We ran RPBE on interfacial diffusion of P at the Cu(111)/TaN(0001) coincidence interface with Ta-terminated WC-type TaN (matched at 4:3 surface cells, rotated by 30°, TaN strained by -0.6% and -0.6%) (remark: the same calculation in r2SCAN missed its lab check; an idealized interface) and found that its energy of the substitutional P above the most stable state of P there is 0.00 eV, its energy of the pair of substitutional P and a vacancy on Cu sites above the most stable state of P there is 0.06 eV and its energy of the P interstitial or interstitialcy above the most stable state of P there is 0.02 eV.